DFT results

Compound  Case  Method  Remark  Effective screening length λ_eff [Å]
short-circuited metal-ferroelectric-metal capacitor with (001)-oriented Pca21 Hf0.5Zr0.5O2 and HfN(110) electrodes  NaCl-type HfN strained onto a cation-ordered film of 8 cation planes, sharp-interface monodomain model, polarization relative to the cubic CaF₂-type structure  r2SCAN+rVV10  this method missed its lab check; the electrode is strained by up to 5.1%; includes any change in the interface's bonding  0.051